Computed values

1. m-HfO₂, pair made of O-site N and Hf-site Sn (N(O)–Sn(Hf)), ground-state structure at each charge state q: DD-r2SCAN (remark: not checked against measurements) minimum principal component of the elastic dipole tensor, charge state -1, Fermi level at the valence band maximum (positive for expansion) -1.3 eV, P2 (principal elastic dipole components ordered P1 ≤ P2 ≤ P3, positive = expansive), q = -1, EF = E_VBM 5.0 eV, largest eigenvalue of the defect force-dipole tensor at charge -1, with the Fermi level at the valence band edge (positive when the defect expands the lattice) 9.5 eV